NbWMo (Fmm2, #42) by PBEsol -> density of states within about 0.2 eV of the Fermi level 0.486 states/eV per atom, mean Fermi velocity 8.082 10⁵ m/s
NaLiNb2O6 (R3), Hg substituting for Li, 1 in 4 by PBEsol -> lattice constant a 5.408 Å, lattice constant c 13.76 Å, mean distance from the doped site to its 6 nearest neighbours 2.496 Å, change in volume per atom 2.456 %
calcium sulfide (I4/mmm, #139), neutral vacant calcium site (Va_Ca), biaxially strained by -1.5% in the (001) plane, supercell of 32 atoms, calcium-rich by PBE -> defect formation energy 7.2 eV
Ni2In3 (P-3m1, #164) by LDA -> lattice constant a 4.303 Å, lattice constant c 5.235 Å [observed: a = 4.39, c = 5.3 Å (δ', D5_13)]
HfSSe (C2/m) by r2SCAN+D3(BJ) -> lattice constant a 13.61 Å, lattice constant b 3.682 Å, lattice constant c 6.370 Å, density 6.760 g/cm³, mean distance to the nearest neighbour 2.572 Å, mean distance from Se to its 3 nearest neighbours 2.666 Å
vacancy-ordered double perovskite Rb2SnBr6 (Fm-3m) by PBEsol -> birefringence (extraordinary less ordinary index) 0.000
Sc2AsPO8 (I-4m2, #119), neutral vacant scandium site (Va_Sc) (site 1 of 2), periodic cell with 36 atoms by r2SCAN -> net spin moment of the cell 2.999 μB, largest spin moment on one atom 0.424 μB
PtNiGe2, (010) surface slab, with a thickness of about 11 Å, orientation given in the ordered crystal's own axes by r2SCAN+SOC -> computed band gap 0.0 eV